VRuN (I-4m2), (100) surface, 6.1 Å film
functional: DFT-PBE
work function φ: 4.21 eV

rock-salt AlAs (Fm-3m), (001) surface, 15.9 Å film
functional: PBE+D3(BJ)
work function φ: 4.68 eV

Al5Mg, (010) surface slab, approximately 7 Å thick, {110} in cubic notation, with zinc replacing the outermost aluminum
functional: r2SCAN+SOC
work function φ: 3.94 eV

tetragonal CHf2N2Zr (110) (No. 107), film thickness 4.5 Å
functional: DFT-r2SCAN
work function φ: 2.51 eV

trigonal Al2Mg (11-20) (No. 164), film thickness 7.4 Å
functional: PBE+D3(BJ)
work function φ: 3.62 eV

MoReS4, neutral S vacancy (next to 1 Mo and 2 Re) in a sheet, 36-atom cell
functional: DFT-PBE
remark: doubtful
work function φ: 4.30 eV

AlSb (R-3m), sheet, 1 layer
functional: DFT (LDA)
work function φ: 4.43 eV
experimental value: AlSb (zincblende, F-43m): work function = 4.86 eV

CaF2-type CoSi2 (111), film thickness 15.3 Å
functional: DFT-PBE
work function φ: 5.10 eV
experimental value: CoSi2 (Fm-3m): work function = 4.4 eV